Computed values

crystal & space group & system & method & remark & result & observed \\
\hline
rhombohedral lanthanum aluminium oxide & - & Mg dopant on an Al site & PBE0 & - & (1+/2+) thermodynamic transition level above the valence band edge 0.50 eV; (0/1+) thermodynamic transition level above the valence band edge 0.58 eV; (1−/0) thermodynamic transition level above the valence band edge 0.67 eV & - \\
diantimony tritelluride & C2/m & H interstitial defect & HSE06 hybrid DFT & further charges may be stable & (1−/1+) thermodynamic transition level above the valence band edge 0.44 eV; (1−/1+) thermodynamic transition level below the conduction band edge 0.07 eV & - \\
Ag2GeTeS2 & Imm2 & N on S's site & HSE06 hybrid DFT & - & (1−/0) thermodynamic transition level above the valence band edge 0.23 eV; (1−/0) thermodynamic transition level below the conduction band edge 0.75 eV & - \\
AgZnAsO4 & I-4 & Mn on Zn's site & r2SCAN with HSE06 band edges & - & (0/1+) thermodynamic transition level above the valence band edge 0.99 eV & - \\
beta-carborundum & - & As dopant on a Si site & r2SCAN with HSE06 band edges & further charges may be stable & (0/1+) thermodynamic transition level above the valence band edge 2.19 eV & SiC (4H, P63mc): defect level below the conduction band = 127 meV, or 0.127 eV (for As, donor, cubic site) \\
CuAu-I ordered InGaAs2 & P-4m2 & interstitial Ga & HSE06 hybrid DFT & further charges may be stable & (2+/3+) thermodynamic transition level above the valence band edge 0.02 eV; (2+/3+) thermodynamic transition level below the conduction band edge 0.68 eV; (1+/2+) thermodynamic transition level above the valence band edge 0.08 eV; (1+/2+) thermodynamic transition level below the conduction band edge 0.62 eV; (0/1+) thermodynamic transition level above the valence band edge 0.70 eV; (0/1+) thermodynamic transition level below the conduction band edge 0.00 eV & - \\
dirhodium trioxide(II) & - & interstitial Rh & HSE06 hybrid DFT & - & (2+/3+) thermodynamic transition level above the valence band edge 0.44 eV; (2+/3+) thermodynamic transition level below the conduction band edge 2.10 eV & - \\
baddeleyite (zirconium(IV) oxide) & - & Co dopant on a Zr site & r2SCAN with HSE06 band edges & - & (2+/3+) thermodynamic transition level above the valence band edge 0.41 eV & - \\
Ba$_{2}$CaTeO$_{6}$ & Fm$\bar{3}$m & K dopant on a Ba site & DD-RSH-CAM & further charges may be stable & (0/1+) thermodynamic transition level above the valence band edge 1.36 eV; (0/1+) thermodynamic transition level below the conduction band edge 5.53 eV & - \\